| Compound | Symmetry | System | Method | Remark | Result |
|---|---|---|---|---|---|
| gas-phase reaction SiH2Br2 → SiHBr + HBr | - | - | CCSD(T)//PBE0-D3(BJ) | - | reaction enthalpy at 298 K 266.8 kJ/mol |
| MoSi₂ | I4/mmm | isolated [100] nanowire with a diameter of 0.56 nm, made, 6 atoms per repeat, as Mo2Si4, 300 K, current along the wire | PBEsol on rescaled r2SCAN geometries | not checked against measurements; partly reconstructed from the ideal cut; very sensitive to the Fermi level | ballistic conductance 1.25 G₀; ballistic conductance per cross-sectional area 0.390 ×10¹⁵ S/m²; ratio to the bulk's ballistic conductance per area 3.31; ratio to the bulk's conductivity (at the same constant relaxation time) 2.25 |